Calculated properties

Calculations on Ta3Se2 (I4/mmm) with r2SCAN+rVV10 yield a formation energy per atom of -0.59 eV per atom.
With GGA-PBEsol, we obtain for Al2PtRh (Fm-3m) (wavelength: 633, thickness: 10) a minimum principal-axis plasma energy ħω_p,min of 6.50 eV, a second-highest principal plasma energy divided by the highest of 1, a reflectance (633 nm) of 48 %, a plasmonic quality factor −ε1/ε2 at 633 nm of 0.34, a color coordinate L* of 67 and an a* value of 12.